Calculated properties

With r2SCAN+rVV10, we obtain for Ho₃Rh₂Ge₃ in Cmcm, no. 63 a highest plasma frequency of 3.89 eV and a ratio of the highest to the middle plasma frequency of 1.5.

With r2SCAN+rVV10, we obtain for ZrSb in Cmcm a highest plasma frequency of 2.10 eV and a ratio of the highest to the middle plasma frequency of 1.0.

With r2SCAN+rVV10, we obtain for Mo₄S₈I in P2/m, no. 10 a highest plasma frequency of 3.74 eV and a ratio of the highest to the middle plasma frequency of 3.5.

Calculations on NaCa3Pd4N4 in P4/mmm with r2SCAN+rVV10 yield a highest plasma frequency of 8.67 eV and a ratio of the highest to the middle plasma frequency of 5.8.

With r2SCAN+rVV10, we obtain for La₆Ge₃I₅ in C2/m, no. 12 a highest plasma frequency of 2.21 eV and a ratio of the highest to the middle plasma frequency of 1.2.

With r2SCAN+rVV10, we obtain for CaPdN in P4/mmm, no. 123 a highest plasma frequency of 7.93 eV and a ratio of the highest to the middle plasma frequency of 4.1.

With r2SCAN+rVV10, we obtain for NiBi6Br in Cm a highest plasma frequency of 3.52 eV and a ratio of the highest to the middle plasma frequency of 3.6.

With r2SCAN+rVV10, we obtain for PdBi in P63/mmc a highest plasma frequency of 7.37 eV and a ratio of the highest to the middle plasma frequency of 1.0.